Calculated properties

formula	case	functional	remark	result
non-crystalline In–Ga–Zn oxide with [In]:[Ga]:[Zn] = 3:2:1	O atom (bonded to 1 In and 2 Ga; 3.48 Å from the defect) at interstitial H (charge +1; as a hydroxyl; nearest metals Zn at 2.4 Å, In at 2.6 Å, Zn at 2.8 Å, Ga at 3.2 Å and Ga at 3.4 Å)	r²SCAN	such values missed their lab check; a learned potential made the glass	¹⁷O quadrupole coupling constant (C_Q) 6.18 MHz; quadrupolar asymmetry 0.40
amorphous gallium zinc oxide with an atomic Ga:Zn ratio of 5:1	O atom (of a hydroxyl; neighbours Ga at 1.93 Å (which has 5 O), Ga at 2.11 Å (4 O); H at 0.968 Å; 0.97 Å from the defect) at interstitial H (charge -1; as a hydroxyl; nearest metals Ga at 2.4 Å, Ga at 2.6 Å, Zn at 2.7 Å, Ga at 3.0 Å and Ga at 3.2 Å)	r²SCAN	such values missed their lab check; a learned potential made the glass; metals trap two of the electrons; includes a lasting rearrangement of the glass	¹⁷O quadrupole coupling constant (C_Q) 7.69 MHz; quadrupolar asymmetry 0.74
non-crystalline In–Ga–Zn oxide with [In]:[Ga]:[Zn] = 1:4:1	O atom (bonded to 3 Ga; 3.14 Å from the defect) at an O vacancy (charge 0; the missing O was bonded to 3 In and 1 Ga; nearest metals Ga at 1.6 Å, In at 1.8 Å, In at 2.6 Å, In at 2.7 Å and Ga at 3.2 Å)	HSE06 on r²SCAN geometries	such values missed their lab check; a learned potential made the glass	¹⁷O quadrupole coupling constant (C_Q) 3.37 MHz
amorphous gallium zinc oxide with an atomic Ga:Zn ratio of 2:1	O atom (bonded to 3 Ga; to 2 Ga and 1 Zn without the defect; 2.77 Å from the defect) at interstitial H (charge +1; as a hydroxyl; nearest metals Ga at 2.4 Å, Ga at 2.5 Å, Zn at 2.5 Å, Ga at 2.6 Å and Ga at 3.4 Å)	r²SCAN	such values missed their lab check; a learned potential made the glass; includes a lasting rearrangement of the glass	¹⁷O quadrupole coupling constant (C_Q) 5.82 MHz; quadrupolar asymmetry 0.09
amorphous In-Ga-Zn oxide (In:Ga:Zn = 2:3:1)	O atom (bonded to 1 In, 1 Ga and 1 Zn; to 2 In, 1 Ga and 1 Zn without the defect; 3.61 Å from the defect) at interstitial H (charge -1; as a hydroxyl; nearest metals In at 2.6 Å, Ga at 2.8 Å, In at 2.9 Å, Ga at 3.0 Å and In at 3.1 Å)	LAK on r²SCAN geometries	such values missed their lab check; a learned potential made the glass; metals trap two of the electrons, and in HSE06 such forms are almost never as stable as charge +1; includes a lasting rearrangement of the glass	¹⁷O quadrupole coupling constant (C_Q) 4.17 MHz
amorphous In-Ga oxide (In:Ga = 1:5)	O atom (bonded to 2 In and 2 Ga; 3.95 Å from the defect) at interstitial H (charge +1; as a hydroxyl; nearest metals Ga at 2.4 Å, In at 2.6 Å, Ga at 2.7 Å, Ga at 2.9 Å and Ga at 3.0 Å)	HSE06 on r²SCAN geometries	such values missed their lab check; a learned potential made the glass	¹⁷O quadrupole coupling constant (C_Q) 1.78 MHz
amorphous indium zinc oxide with an atomic In:Zn ratio of 1:5	O atom (bonded to 1 In and 3 Zn; 3.91 Å from the defect) at an O vacancy (charge 0; the missing O was bonded to 2 In and 2 Zn; nearest metals In at 1.7 Å, Zn at 1.9 Å, Zn at 2.1 Å, In at 2.9 Å and Zn at 3.2 Å)	r²SCAN	such values missed their lab check; a learned potential made the glass; it may ionize in a larger cell	¹⁷O quadrupole coupling constant (C_Q) 1.43 MHz; quadrupolar asymmetry 0.53
amorphous gallium zinc oxide with an atomic Ga:Zn ratio of 1:1	O atom (bonded to 2 Ga and 1 Zn; 3.42 Å from the defect) at an O vacancy (charge 0; the missing O was bonded to 2 Ga and 1 Zn; nearest metals Ga at 1.5 Å, Ga at 1.7 Å, Zn at 2.5 Å, Ga at 3.5 Å and Ga at 3.8 Å)	HSE06 on r²SCAN geometries	such values missed their lab check; a learned potential made the glass	¹⁷O quadrupole coupling constant (C_Q) 4.84 MHz
non-crystalline In–Ga–Zn oxide with [In]:[Ga]:[Zn] = 10:1:1	O atom (bonded to 4 In at 2.09 to 2.24 Å), defect-free, quenched sample 6	HSE06 on r²SCAN geometries	such values missed their lab check; a learned potential made the glass	¹⁷O quadrupole coupling constant (C_Q) 3.40 MHz
amorphous gallium zinc oxide with an atomic Ga:Zn ratio of 1:5	O atom (bonded to 1 Ga and 3 Zn; 2.66 Å from the defect) at an O vacancy holding one H (charge -1; as H on metal; the missing O was bonded to 1 Ga and 3 Zn; nearest metals Ga at 1.6 Å, Zn at 1.7 Å, Zn at 2.1 Å, Zn at 2.2 Å and Zn at 3.0 Å)	HSE06 on r²SCAN geometries	such values missed their lab check; a learned potential made the glass; it may ionize in a larger cell; metals trap two of the electrons, and in HSE06 such forms are almost never as stable as charge +1; the sign means little, as η is near 1	¹⁷O quadrupole coupling constant (C_Q) 3.03 MHz
amorphous indium zinc oxide with an atomic In:Zn ratio of 2:1	O atom (bonded to 2 In and 2 Zn; 3.24 Å from the defect) at interstitial H (charge -1; as H on metal; nearest metals Zn at 1.6 Å, Zn at 2.2 Å, Zn at 2.7 Å, In at 2.8 Å and Zn at 3.0 Å)	r²SCAN	such values missed their lab check; a learned potential made the glass; usually not the lowest form at this charge; includes a lasting rearrangement of the glass	¹⁷O quadrupole coupling constant (C_Q) -2.96 MHz; quadrupolar asymmetry 0.66
non-crystalline In–Ga–Zn oxide with [In]:[Ga]:[Zn] = 3:1:1	O atom (bonded to 2 In, 1 Ga and 2 Zn; 3.61 Å from the defect) at interstitial H (charge +1; as a hydroxyl; nearest metals In at 2.4 Å, Zn at 2.5 Å, Zn at 2.6 Å, In at 2.6 Å and In at 2.6 Å)	HSE06 on r²SCAN geometries	such values missed their lab check; a learned potential made the glass	¹⁷O quadrupole coupling constant (C_Q) -1.78 MHz
amorphous indium zinc oxide with an atomic In:Zn ratio of 5:1	O atom (bonded to 4 In; 3.40 Å from the defect) at interstitial H (charge -1; as H on metal; nearest metals In at 1.7 Å, In at 2.5 Å, In at 3.1 Å, In at 3.3 Å and In at 3.4 Å)	LAK on r²SCAN geometries	such values missed their lab check; a learned potential made the glass; usually not the lowest form at this charge; includes a lasting rearrangement of the glass	¹⁷O quadrupole coupling constant (C_Q) 2.53 MHz
amorphous indium gallium oxide with an atomic In:Ga ratio of 1:1	O atom (bonded to 1 In and 2 Ga; 3.51 Å from the defect) at an O vacancy holding one H (charge +1; as H on metal; the missing O was bonded to 3 In and 1 Ga; nearest metals In at 2.5 Å, In at 2.5 Å, In at 2.7 Å, Ga at 2.7 Å and In at 3.0 Å)	HSE06 on r²SCAN geometries	such values missed their lab check; a learned potential made the glass; includes a lasting rearrangement of the glass	¹⁷O quadrupole coupling constant (C_Q) 5.89 MHz
amorphous indium gallium oxide with an atomic In:Ga ratio of 1:2	O atom (bonded to 3 Ga; 2.88 Å from the defect) at an O vacancy with one H 4.3 Å away (charge +1; as H on metal; the missing O was bonded to 1 In and 2 Ga; the metals nearest to the vacant site are Ga at 1.9 Å, In at 2.0 Å, Ga at 2.3 Å, In at 2.9 Å and Ga at 3.5 Å)	HSE06 on r²SCAN geometries	such values missed their lab check; a learned potential made the glass	¹⁷O quadrupole coupling constant (C_Q) 5.04 MHz
amorphous indium gallium oxide with an atomic In:Ga ratio of 2:1	O atom (bonded to 1 In and 3 Ga at 1.95 to 2.38 Å), defect-free, quenched sample 8	r²SCAN	such values missed their lab check; a learned potential made the glass	¹⁷O quadrupole coupling constant (C_Q) -2.20 MHz; quadrupolar asymmetry 0.84
amorphous form of Ga₂O₃	O atom (bonded to 2 Ga; to 3 Ga without the defect; 3.16 Å from the defect) at interstitial H (charge -1; as a hydroxyl; nearest metals Ga at 2.4 Å, Ga at 2.4 Å, Ga at 2.9 Å, Ga at 3.3 Å and Ga at 3.4 Å)	r²SCAN	such values missed their lab check; a learned potential made the glass; metals trap two of the electrons; includes a lasting rearrangement of the glass; the sign means little, as η is near 1	¹⁷O quadrupole coupling constant (C_Q) -5.20 MHz; quadrupolar asymmetry 0.91
amorphous In-Ga-Zn oxide (In:Ga:Zn = 5:1:6)	O atom (bonded to 2 In and 2 Zn; 3.66 Å from the defect) at an O vacancy holding two H (charge 0; as one H on metal and a hydroxyl; the missing O was bonded to 2 In and 1 Ga; nearest metals Ga at 1.9 Å, In at 2.3 Å, In at 2.5 Å, Zn at 3.2 Å and Zn at 3.8 Å)	r²SCAN	such values missed their lab check; a learned potential made the glass; it may ionize in a larger cell	¹⁷O quadrupole coupling constant (C_Q) -2.40 MHz; quadrupolar asymmetry 0.60
amorphous In-Zn oxide (In:Zn = 1:2)	O atom (bonded to 1 In and 3 Zn at 1.96 to 2.21 Å), defect-free, quenched sample 5	HSE06 on r²SCAN geometries	such values missed their lab check; a learned potential made the glass	¹⁷O quadrupole coupling constant (C_Q) -1.99 MHz
amorphous InGaZnO4 of low density (5.24 g/cm³)	O atom (bonded to 2 In and 2 Zn; 3.36 Å from the defect) at an O vacancy with one H 2.5 Å away (charge -1; as H on metal; the missing O was bonded to 2 In and 2 Zn; the metals nearest to the vacant site are In at 1.7 Å, Zn at 1.8 Å, In at 2.1 Å, Zn at 2.3 Å and Ga at 3.4 Å)	LAK on r²SCAN geometries	such values missed their lab check; a learned potential made the glass; it may ionize in a larger cell; metals trap two of the electrons, and in HSE06 such forms are almost never as stable as charge +1	¹⁷O quadrupole coupling constant (C_Q) 1.84 MHz
amorphous gallium zinc oxide with an atomic Ga:Zn ratio of 1:2	O atom (bonded to 1 Ga and 3 Zn; to 1 Ga and 2 Zn without the defect; 2.42 Å from the defect) at an O vacancy (charge +2; the missing O was bonded to 2 Ga and 2 Zn; nearest metals Zn at 2.1 Å, Ga at 2.2 Å, Ga at 2.5 Å, Zn at 2.6 Å and Zn at 3.1 Å)	LAK on r²SCAN geometries	such values missed their lab check; a learned potential made the glass; includes a lasting rearrangement of the glass	¹⁷O quadrupole coupling constant (C_Q) -2.49 MHz